{"compound": "amorphous SiO2 with a surface OH density of 4.1 nm⁻²", "system": "C atom (in C4H12N, which has no bond to the surface; bonded to 3 H and C; 2.6 Å above the adsorbate-free surface's top heavy atom) of reacted HNEt2 (turned into C4H12N (with H from the slab, with no bond to the surface)), adsorbed at an areal density of 0.69/nm²", "method": "r²SCAN on r²SCAN+rVV10 geometries", "remark": "one small patch, and a learned potential made the glass; the surface is metastable, as it has a lower form; other products may be lower", "Bader charge on C in the ground state [e]": -0.05, "Bader charge on core-ionised C, counting the hole's positive charge [e]": -1.14, "core-hole-induced increase in the adsorbate's Bader electron count (overestimates CT)": 0.05}
{"compound": "bare α-Al2O3(0001)", "system": "C atom (in CH3; bonded to 3 H, and to Al of the surface; one of 2 alike) of reacted AlMe3 (split into CH3Al (on O) and 2 × CH3 (on Al)), coverage 0.73 per nm²", "method": "r²SCAN on r²SCAN+rVV10 geometries", "remark": "other products may be lower", "Bader charge on C in the ground state [e]": -0.71, "Bader charge on core-ionised C, counting the hole's positive charge [e]": -1.35, "core-hole-induced increase in the adsorbate's Bader electron count (overestimates CT)": 0.16, "spread of initial-state C 1s binding-energy shifts over like sites (maximum minus minimum) [eV]": 0.07}
{"compound": "bare CoSi2(111), ending in a Si-Co-Si trilayer", "system": "C atom (in C2H5; bonded to 3 H and C; one of 2 alike) of reacted AlEt3 (split into C2H5Al (on Co and Si) and 2 × C2H5 (on Si)), coverage 0.91 per nm²", "method": "r²SCAN on r²SCAN+rVV10 geometries", "remark": "other products may be lower", "Bader charge on C in the ground state [e]": 0.00, "Bader charge on core-ionised C, counting the hole's positive charge [e]": -1.12, "core-hole-induced increase in the adsorbate's Bader electron count (overestimates CT)": 0.43}
{"compound": "bare Rh(111) slab", "system": "C atom (in C4H13NSi2; bonded to 3 H and Si; one of 4 alike) of reacted SiMe3(NHSiMe3) (split into C4H13NSi2 (on Rh) and 2 × CH3 (on Rh)), adsorbed at an areal density of 1.01/nm²", "method": "r²SCAN on r²SCAN+rVV10 geometries", "remark": "other products may be lower; the hole is probably overscreened in this small cell", "Bader charge on core-ionised C, counting the hole's positive charge [e]": -1.44, "core-hole-induced increase in the adsorbate's Bader electron count (overestimates CT)": 0.54}
{"compound": "bare W(110)", "system": "C atom (in C8H13Pt; bonded to 3 H and Pt, and to W of the surface) of reacted Pt(MeCp)Me3 (split into C8H13Pt (on W) and CH3 (on W)), coverage 0.88 per nm²", "method": "r²SCAN on r²SCAN+rVV10 geometries", "remark": "other products may be lower", "Bader charge on C in the ground state [e]": -0.31, "Bader charge on core-ionised C, counting the hole's positive charge [e]": -1.10, "core-hole-induced increase in the adsorbate's Bader electron count (overestimates CT)": 0.71}
{"compound": "bare monoclinic ZrO2(-111)", "system": "C atom (in C4F4; bonded to 2 F and C, and to O of the surface) of reacted hexafluorobutadiene (split into C4F4 (on O and Zr) and 2 × F (on Zr)), coverage 0.75 per nm²", "method": "r²SCAN on r²SCAN+rVV10 geometries", "remark": "other products may be lower", "Bader charge on C in the ground state [e]": 1.64, "Bader charge on core-ionised C, counting the hole's positive charge [e]": 0.59, "core-hole-induced increase in the adsorbate's Bader electron count (overestimates CT)": 0.82}
{"compound": "hydroxylated monoclinic HfO2(-111), with 2.3 terminal OH and 2.3 bridging OH per nm²", "system": "C atom (bonded to 2 H and 2 C; one of 2 alike) of intact adsorbed tricarbonyl(1,3-cyclohexadiene)ruthenium, coverage 0.76 per nm²", "method": "r²SCAN on r²SCAN+rVV10 geometries", "Bader charge on C in the ground state [e]": 0.11, "Bader charge on core-ionised C, counting the hole's positive charge [e]": -1.04, "core-hole-induced increase in the adsorbate's Bader electron count (overestimates CT)": 0.07}
{"compound": "bare Ru(0001) slab", "system": "C atom (bonded to 3 H and C) of intact adsorbed acetylacetone (enol), adsorbed at an areal density of 0.99/nm²", "method": "r²SCAN on r²SCAN+rVV10 geometries", "Bader charge on C in the ground state [e]": 0.00, "Bader charge on core-ionised C, counting the hole's positive charge [e]": -1.13, "core-hole-induced increase in the adsorbate's Bader electron count (overestimates CT)": 0.59}
{"compound": "beta-gallium sesquioxide", "system": "carbon at the oxygen position adjacent to a missing oxygen atom (C_O–V_O), charge -2, on the O site with 3 Ga at 1.84 to 1.94 Å and the O site with 4 Ga at 1.87 to 2.07 Å, atom: C with 4 Ga at 1.87 to 1.96 Å, part of the defect", "method": "DFT-r2SCAN", "ground-state Bader charge of C [e]": -1.50}
{"compound": "Cl/Si(100)-(2×1) (1 ML, one Cl per dimer atom)", "system": "C atom (in C2H6Al; bonded to 3 H and Al; one of 2 alike) of reacted AlMe3 (split into C2H6AlCl (with Cl from the slab, with no bond to the surface) and CH3 (on Si)), adsorbed at an areal density of 0.85/nm²", "method": "r²SCAN on r²SCAN+rVV10 geometries", "remark": "other products may be lower", "Bader charge on C in the ground state [e]": -0.70, "Bader charge on core-ionised C, counting the hole's positive charge [e]": -1.39, "core-hole-induced increase in the adsorbate's Bader electron count (overestimates CT)": 0.14}
{"compound": "amorphous Si3N4 with 4.3 NH2 and 4.3 NH per nm²", "system": "C atom (in C6MoO6; bonded to O and Mo; 4.0 Å above the adsorbate-free surface's top heavy atom) of reacted Mo(CO)6 (turned into C6H2MoNO6 (with NH2 from the slab, on Si)), coverage 0.86 per nm²", "method": "r²SCAN on r²SCAN+rVV10 geometries", "remark": "one small patch, and a learned potential made the glass; the surface is metastable, as it has a lower form; other products may be lower", "Bader charge on C in the ground state [e]": 0.85, "Bader charge on core-ionised C, counting the hole's positive charge [e]": 0.31, "core-hole-induced increase in the adsorbate's Bader electron count (overestimates CT)": 0.14}
{"compound": "bare Pt(111)", "system": "C atom (in CO; bonded to O, and to 3 Pt of the surface) of the adsorbed product of the step Ru(dmbd)(CO)3 → Ru(dmbd)(CO)2* + CO* (dmbd = 2,3-dimethylbutadiene), coverage 0.94 per nm²", "method": "r²SCAN on r²SCAN+rVV10 geometries", "remark": "the program warned about the relaxation's electronic state; the product may have lower forms", "Bader charge on C in the ground state [e]": 0.87, "Bader charge on core-ionised C, counting the hole's positive charge [e]": 0.11, "core-hole-induced increase in the adsorbate's Bader electron count (overestimates CT)": 1.21}
{"compound": "gaseous N,N'-dimethyl-2,4-pentanediimine (enamine) (Hnacnac)", "system": "C atom (bonded to N and 2 C; C-N 1.34 Å, C-C 1.38 to 1.50 Å), free molecule", "method": "r²SCAN on r²SCAN+rVV10 geometries", "Bader charge on C in the ground state [e]": 0.41, "Bader charge on core-ionised C, counting the hole's positive charge [e]": -0.72}
{"compound": "bare RuAl(110)", "system": "C atom (bonded to 3 H and N; one of 2 alike) of intact adsorbed HNMe2, coverage 1.00 per nm²", "method": "r²SCAN on r²SCAN+rVV10 geometries", "Bader charge on C in the ground state [e]": 0.33, "Bader charge on core-ionised C, counting the hole's positive charge [e]": -0.80, "core-hole-induced increase in the adsorbate's Bader electron count (overestimates CT)": 0.37}
{"compound": "clean TiN(100)", "system": "C atom (bonded to 3 H and S) of intact adsorbed MeSH, adsorbed at an areal density of 0.86/nm²", "method": "r²SCAN on r²SCAN+rVV10 geometries", "Bader charge on C in the ground state [e]": -0.20, "Bader charge on core-ionised C, counting the hole's positive charge [e]": -1.15, "core-hole-induced increase in the adsorbate's Bader electron count (overestimates CT)": 0.83}
{"compound": "clean GaAs(110)", "system": "C atom (in C2H6N; bonded to 3 H and N; one of 2 alike) of the adsorbed product of the step Hf(NMe2)4 → Hf(NMe2)3* + NMe2*, adsorbed at an areal density of 0.74/nm²", "method": "r²SCAN on r²SCAN+rVV10 geometries", "remark": "the product may have lower forms", "Bader charge on C in the ground state [e]": 0.39, "Bader charge on core-ionised C, counting the hole's positive charge [e]": -0.74, "core-hole-induced increase in the adsorbate's Bader electron count (overestimates CT)": 0.18}